First-principles data

compound	space group	system	functional	V/N [Å³/atom]
B20 RuSi	-	+1.5% biaxial strain in the (111) plane	HSE06	13.1
Mn2Pb	No. 189	-	PBEsol	17.1
PbAs2O6	No. 162	at 7.5 GPa	MACE-MPA-0 (machine-learned potential)	12.5
Hf8Ru3Zn	P4/mmm	-	BEEF-vdW	19.0